Simulation summary

## bare W(110), reaction Ru(tmm)(CO)3 → C7H5O3Ru* + H* (by C-H scission; Ru(tmm)(CO)3 = tricarbonyl(trimethylenemethane)ruthenium) at a full inhibitor layer of acetic acid (bound by AcOH → C2H3O2* + ½ H2; 7.4 per nm²), less one molecule per cell,, 1.48 nm² cell, gas at 10 Pa
transition-state theory on r²SCAN+rVV10 results
remark: not checked against measurements; a lower path may exist; with estimated vibrations
log10(ν / s⁻¹) of the reaction out of the adsorbed state at 250 °C: 10.3
log10 of the rate constant from the adsorbed state in s⁻¹ at 250 °C: -15.8

## bare Ru(0001), reaction Hf(NMe2)4 → Hf(NMe2)3* + NMe2* (Hf(NMe2)4 = tetrakis(dimethylamido)hafnium) at a full inhibitor layer of 3-hexyne (bound by hexyne → C6H9* + ½ H2; 3.2 per nm²), 1.57 nm² cell, gas at 10 Pa
transition-state theory on r²SCAN+rVV10 results
remark: not checked against measurements; from a constrained structure, not a true saddle; with estimated vibrations
log10(ν / s⁻¹) of the reaction out of the adsorbed state at 250 °C: 8.6
log10 of the rate constant from the adsorbed state in s⁻¹ at 250 °C: -22.8

## amorphous SiO2 film surface with an areal OH density of 4.1/nm², reaction [C4H7O2]* + HfCp(NMe2)3 → NMe2* + [C4H7O2]Hf(C5H5)(NMe2)2 (HfCp(NMe2)3 = (cyclopentadienyl)tris(dimethylamido)hafnium) at a full inhibitor layer of butanoic acid (bound by nPrCOOH + OH* → C4H7O2* + H2O; 3.4 per nm²), less one molecule per cell,, in-plane cell area 1.45 nm², pressure of the gas 10 Pa
transition-state theory on r²SCAN+rVV10 results
remark: not checked against measurements; a higher saddle may lie on the way; an unconfirmed saddle; one patch of a glass that a learned potential made; the slab has a lower form; with estimated vibrations
log10(ν / s⁻¹) of the reaction out of the adsorbed state at 250 °C: 10.2
log10 of the rate constant from the adsorbed state in s⁻¹ at 250 °C: -7.1

## amorphous HfO2 film surface with an areal OH density of 6.7/nm², reaction O-H* + Hf(MeCp)2Me2 → O-Hf(MeCp)Me2* + MeCpH (Hf(MeCp)2Me2 = dimethylbis(methylcyclopentadienyl)hafnium) at a full inhibitor layer of bis(dimethylamino)dimethylsilane (bound by SiMe2(NMe2)2 + H* → SiC4H12N* + C2H7N; 1.7 per nm²), in-plane cell area 1.19 nm², pressure of the gas 10 Pa
transition-state theory on r²SCAN+rVV10 results
remark: not checked against measurements; a higher saddle may lie on the way; a surface atom is drawn up, over an unknown barrier; an unconfirmed saddle; crowded by its periodic images; one patch of a glass that a learned potential made; with estimated vibrations
log10(ν / s⁻¹) of the reaction out of the adsorbed state at 250 °C: 11.9
log10 of the rate constant from the adsorbed state in s⁻¹ at 250 °C: -19.3

## bare Mo(110) slab, reaction Hf(NMe2)4 → Hf(NMe2)3* + NMe2* (Hf(NMe2)4 = tetrakis(dimethylamido)hafnium) at a full inhibitor layer of ethanol (bound by EtOH → C2H5O* + ½ H2; 5.9 per nm²), less one molecule per cell,, in-plane cell area 1.54 nm², pressure of the gas 10 Pa
transition-state theory on r²SCAN+rVV10 results
remark: not checked against measurements; the inhibitors move aside, over an unknown barrier; the reference layer relaxed to a lower form; with estimated vibrations
log10(ν / s⁻¹) of the reaction out of the adsorbed state at 250 °C: 9.0
log10 of the rate constant from the adsorbed state in s⁻¹ at 250 °C: -15.0

## amorphous Al2O3 film surface with an areal OH density of 7.2/nm², reaction O-H* + WCl5 → O-WCl4* + HCl at a full inhibitor layer of aniline (bound by aniline + OH* → C6H6N* + H2O; 4.5 per nm²), in-plane cell area 1.11 nm², pressure of the gas 10 Pa
transition-state theory on r²SCAN+rVV10 results
remark: not checked against measurements; from a constrained structure, not a true saddle; one patch of a glass that a learned potential made; the slab has a lower form; with estimated vibrations
log10(ν / s⁻¹) of the reaction out of the adsorbed state at 400 °C: 12.4
log10 of the rate constant from the adsorbed state in s⁻¹ at 400 °C: -9.6

## bare Cu(111) slab, reaction [C8H17S]* + HfCl4 → Cl* + [C8H17S]HfCl3 at a full inhibitor layer of 1-octanethiol (bound by OctSH → C8H17S* + ½ H2; 6.1 per nm²), in-plane cell area 1.48 nm², pressure of the gas 10 Pa
transition-state theory on r²SCAN+rVV10 results
remark: not checked against measurements; from a constrained structure, not a true saddle; with estimated vibrations
log10(ν / s⁻¹) of the reaction out of the adsorbed state at 250 °C: 12.7
log10 of the rate constant from the adsorbed state in s⁻¹ at 250 °C: -23.1

## a-Si3N4 with 4.3 NH2/nm² and 4.3 NH/nm², reaction N-H* + CoCp(CO)2 → N-Co(CO)2* + CpH (CoCp(CO)2 = dicarbonyl(cyclopentadienyl)cobalt), in-plane cell area 1.16 nm², pressure of the gas 10 Pa
transition-state theory on r²SCAN+rVV10 results
remark: this method missed its lab check on sticking probabilities; its edge-sharing tetrahedra may be unusually reactive; one patch of a glass that a learned potential made; the slab has a lower form; with estimated vibrations
log10(ν / s⁻¹) of the reaction out of the adsorbed state at 250 °C: 10.7
log10 of the rate constant from the adsorbed state in s⁻¹ at 250 °C: -5.8